Within DFT (r2SCAN), Ni7Er3B2 (#194) is found to have an average Bader volume of Er of 14.5 Å^3, an average Bader volume of Ni of 13.4 Å^3 and an average Bader volume of B of 8.0 Å^3.

PaS2I (Pmmn) was studied in r2SCAN+rVV10, where its average Bader volume of Pa equals 18.9 Å^3, its average Bader volume of S equals 27.5 Å^3 and its average Bader volume of I equals 44.3 Å^3.

TaMn2Se4 (#2) was studied in DFT (r2SCAN), where its average Bader volume of Mn equals 12.1 Å^3, its average Bader volume of Ta equals 14.3 Å^3 and its average Bader volume of Se equals 27.5 Å^3.

AcMoB2O6 (#148) was studied in r2SCAN+U, where its average Bader volume of Ac equals 21.8 Å^3, its average Bader volume of Mo equals 12.6 Å^3, its average Bader volume of B equals 1.6 Å^3 and its average Bader volume of O equals 14.5 Å^3.

Within r2SCAN+rVV10, C16H18OS (P-1) is found to have an average Bader volume of C of 9.6 Å^3, an average Bader volume of H of 6.4 Å^3, an average Bader volume of O of 17.9 Å^3 and an average Bader volume of S of 25.9 Å^3.

Au3PdF9 (#9) was studied in DFT (r2SCAN), where its average Bader volume of Pd equals 11.1 Å^3, its average Bader volume of Au equals 20.8 Å^3 and its average Bader volume of F equals 14.2 Å^3.

Within DFT (r2SCAN), ZnMn5V4 (#123) is found to have an average Bader volume of V of 12.0 Å^3, an average Bader volume of Mn of 14.7 Å^3 and an average Bader volume of Zn of 14.7 Å^3.

Ca4PS2 (Cmcm) was studied in r2SCAN+rVV10, where its average Bader volume of Ca equals 15.1 Å^3, its average Bader volume of P equals 42.8 Å^3 and its average Bader volume of S equals 33.3 Å^3.

MoSc2O6 (#136) was studied in DFT (r2SCAN), where its average Bader volume of Sc equals 8.4 Å^3, its average Bader volume of Mo equals 8.4 Å^3 and its average Bader volume of O equals 13.3 Å^3.

Within r2SCAN+rVV10, ScAgCs2I6 (#225) is found to have an average Bader volume of Cs of 41.3 Å^3, an average Bader volume of Ag of 20.0 Å^3, an average Bader volume of Sc of 11.4 Å^3 and an average Bader volume of I of 48.2 Å^3.

antiperovskite Li3HTe was studied in DFT (r2SCAN), where its average Bader volume of Li equals 3.8 Å^3, its average Bader volume of H equals 14.4 Å^3 and its average Bader volume of Te equals 48.2 Å^3.

AuPd (#221) was studied in DFT (r2SCAN), where its average Bader volume of Pd equals 15.0 Å^3 and its average Bader volume of Au equals 17.5 Å^3.

Ga2In2Ag7 (#12) was studied in DFT (r2SCAN), where its average Bader volume of Ag equals 18.9 Å^3, its average Bader volume of In equals 20.5 Å^3 and its average Bader volume of Ga equals 16.4 Å^3.

ZnCu3Ca3 (#12) was studied in DFT (r2SCAN), where its average Bader volume of Ca equals 15.8 Å^3, its average Bader volume of Cu equals 28.0 Å^3 and its average Bader volume of Zn equals 21.7 Å^3.

Within DFT (r2SCAN), AgScSnS3 (Pnma) is found to have an average Bader volume of Ag of 18.7 Å^3, an average Bader volume of Sc of 10.3 Å^3, an average Bader volume of Sn of 23.6 Å^3 and an average Bader volume of S of 27.6 Å^3.

Within DFT (r2SCAN), Mo2AgRb3O8 (#164) is found to have an average Bader volume of Rb of 25.1 Å^3, an average Bader volume of Ag of 18.8 Å^3, an average Bader volume of Mo of 11.1 Å^3 and an average Bader volume of O of 17.7 Å^3.